Calculated properties

When the (101) surface plane of Au$_{4}$Pt (#87) (10.3 Å thick film) is calculated with hybrid DFT (HSE06), the WF is 5.17 eV. We ran HSEsol on the (100) surface plane of CoGe$_{2}$NiSc (#119) (3.8 Å thick film) (remark: doubtful) and found that its WF is 4.27 eV. We ran BEEF-vdW on the (110) surface plane of AuIn$_{2}$Pd (#123) (7.0 Å thick film) and found that its WF is 4.62 eV. When the (110) surface plane of CoPt$_{5}$ (#123) (7.7 Å thick film) is calculated with hybrid DFT (HSE06), the WF is 5.40 eV. We ran hybrid DFT (HSE06) on the (100) surface plane of Co$_{2}$Hf$_{2}$In (#127) (7.1 Å thick film) and found that its WF is 3.64 eV. We ran DFT (PBEsol) on the (110) surface plane of AlCuIrRu (#99) (8.1 Å thick film) and found that its WF is 4.92 eV. We ran DFT (r2SCAN) on the (010) surface plane of AgCuGeSe$_{3}$ (#9) (6.0 Å thick film) and found that its WF is 5.40 eV. We ran DFT (PBEsol) on the (100) surface plane of Ni$_{2}$Pu$_{2}$Sn (#127) (3.5 Å thick film) (remark: not the ground state) and found that its WF is 2.94 eV.